{"compound": "Mg3STe2", "space_group": "P-3m1", "system": "-1% biaxial strain in the (10-10) plane", "method": "DFT (PBEsol)", "lowest optical phonon frequency at Γ (imaginary shown as negative) [cm⁻¹]": 68.74}
{"compound": "In2Ga4PAs5", "space_group": "Pmm2", "system": "uniaxial [001] strain of -2.4%", "method": "SevenNet-l3i5+D3(BJ) (machine-learned potential)", "lowest optical phonon frequency at Γ (imaginary shown as negative) [cm⁻¹]": 48.51}
{"compound": "spinel CdIn2O4", "space_group": "Fd-3m", "method": "MACE-MPA-0 (machine-learned potential)", "lowest optical phonon frequency at Γ (imaginary shown as negative) [cm⁻¹]": 78.86}
{"compound": "Ba2Ag", "space_group": "R-3m", "method": "DFT (PBEsol)", "lowest optical phonon frequency at Γ (imaginary shown as negative) [cm⁻¹]": 56.12, "ρab (phonon-limited, 300 K) [μΩ·cm]": 63.39, "phonon resistivity ρph parallel to c at T = 300 K [μΩ·cm]": 59.48, "electron-phonon coupling constant λ": 0.481, "electronic MFP λe (T = 300 K) [nm]": 3.966}
{"compound": "SnSi2O6", "space_group": "Ima2", "method": "HISS", "lowest optical phonon frequency at Γ (imaginary shown as negative) [cm⁻¹]": -50.27}
{"compound": "gamma-GaSe", "space_group": "R3m", "system": "+3% shear strain between [11-20] and [1-100]", "method": "rVV10", "lowest optical phonon frequency at Γ (imaginary shown as negative) [cm⁻¹]": 54.25}
{"compound": "MgGe2HgTe4", "space_group": "P2/m", "method": "DFT (PBEsol)", "lowest optical phonon frequency at Γ (imaginary shown as negative) [cm⁻¹]": 32.50}
{"compound": "Hf2Sn", "space_group": "I4/mcm", "method": "DFT (PBEsol)", "lowest optical phonon frequency at Γ (imaginary shown as negative) [cm⁻¹]": 34.24}
{"compound": "h-boron nitride", "space_group": "P6_3/mmc", "system": "applied [1-100]–[0001] shear of +4.5%", "method": "DFT-LDA", "lowest optical phonon frequency at Γ (imaginary shown as negative) [cm⁻¹]": 49.95}
{"compound": "In4AsBi3", "space_group": "P-43m", "method": "rev-vdW-DF2", "lowest optical phonon frequency at Γ (imaginary shown as negative) [cm⁻¹]": 18.24}
{"compound": "Cd2Zn3Se3Te2", "space_group": "R3m", "method": "DFT (PBEsol)", "lowest optical phonon frequency at Γ (imaginary shown as negative) [cm⁻¹]": 24.82}
{"compound": "manganese ditelluride", "space_group": "P6_3/mmc", "method": "rVV10", "remark": "not the ground state", "lowest optical phonon frequency at Γ (imaginary shown as negative) [cm⁻¹]": 23.83}